Simulation summary

PdRb₂H₂ (I4/mmm)
functional: DFT-LDA
remark: doubtful: it includes the strain energy of another functional's geometry
E_form: -0.28 eV/atom

cobalt(II) fluorosulfate (CoS₂O₆F₂) (P3̄)
functional: SOGGA
remark: doubtful: it includes the strain energy of another functional's geometry
E_form: -1.43 eV/atom

Zn₄BeS₅ (I4̄m2)
functional: hybrid DFT (HSE06)
remark: doubtful: it includes the strain energy of another functional's geometry
E_form: -0.99 eV/atom

Ni₆Pt₃Pd (Pm)
functional: DFT (PBEsol)
E_form: -0.02 eV/atom